MACE-MPA-0 (machine-learned potential) run on HfSn₂ [No. 63], under biaxial strain of -2.25% in the (001) plane finished: lowest optical phonon at the zone centre (negative if imaginary) = 62.36 cm⁻¹
HSE06 hybrid DFT run on BaIr₂Cu [No. 160] finished: lowest optical phonon at the zone centre (negative if imaginary) = 49.49 cm⁻¹